MoCl4 on Si-precovered Mo(321) (5.4 Si/nm²), in-plane cell area 1.11 nm² by rev-vdW-DF2 (remark: it may split as it lands) => net Bader charge on the adsorbate -1.33 e, work function change on adsorption 0.57 eV, highest harmonic wavenumber of the adsorbate 310 cm-1
RuCl2(CO)3 on O-precovered Ru(0001) (10.1 O/nm²), in-plane cell area 1.59 nm² by rev-vdW-DF2 => net Bader charge on the adsorbate 0.20 e, work function change on adsorption -1.05 eV, highest harmonic wavenumber of the adsorbate 2109 cm-1